* In₃AlGa₂As₆ (space group P31m): PET-OMat-S (machine-learned potential) softest optical mode frequency at q = 0 (negative if unstable) 46.62 cm-1
* high-temperature lanthanum borate: PBE softest optical mode frequency at q = 0 (negative if unstable) 49.89 cm-1